Computed values

When trigonal Pt$_3$Ag$_2$Cu (space group #164) (+1% uniaxial strain along [11-20]) is calculated with DFT (r2SCAN) (remark: without LO-TO splitting), the top optical phonon is 237 cm⁻¹.
When tetragonal ScNb$_2$Al (space group #123) is calculated with LDA (VWN) (remark: doubtful), the mean Fermi velocity is 2.599 10⁵ m/s.
We ran hybrid DFT (HSE06) on monoclinic ordered AgScS$_{0.5}$Se$_{1.5}$ (space group #5) and found that its density is 4.413 g/cm³, its mean distance to the nearest neighbour is 2.526 Å, its lattice constant a is 13.40 Å, its lattice constant b is 5.989 Å, its lattice constant c is 6.023 Å and its β of the conventional cell is 116.5 °.
When Fe2Ni3Pd (space group P4/mmm) is calculated with DFT-PBEsol, the density of states within about 0.2 eV of the Fermi level is 0.913 states/eV per atom, the spin polarisation near the Fermi level is -54.34 %, the shear modulus (Hill average) is 91.46 GPa, the Young's modulus (Hill average) is 240.0 GPa, the elastic constant C11 is 374.1 GPa and the elastic constant C12 is 91.43 GPa.
When tetragonal ordered HfTa$_{0.5}$Nb$_{0.5}$Ge (space group #115) is calculated with DFT-PBEsol, the energy of formation is -0.64 eV per atom.
When triclinic ordered MgAl$_{0.75}$Ga$_{0.25}$AsO (space group #1) is calculated with hybrid DFT (HSE06), the calculated band gap is 1.98 eV.
When tetragonal Ba$_2$As (space group #139) (+3% biaxial strain in the (100) plane) is calculated with HSE03, the calculated band gap is 0.00 eV.
When rhombohedral CsRhS$_2$ (space group #166) is calculated with DFT-PBEsol, the mean electron mass is 0.36 electron masses.
We ran DFT (r2SCAN) on In2Ga2AlP5 (space group I-4m2) and found that its volume is 22.4 Å³ per atom.
We ran r²SCAN+D4 on cubic Rb$_2$BiIO$_6$ (space group #225) and found that its calculated band gap is 1.78 eV.
When antiperovskite Mg$_3$NAs (space group #221) (at 2.5 GPa) is calculated with PBEsol0, the volume is 14.2 Å³ per atom.
When rhombohedral Sn$_4$CdSeTe$_4$ (space group #160) (on the lattice of Sn4GeSeTe4) is calculated with hybrid DFT (HSE06), the calculated band gap is 0.20 eV.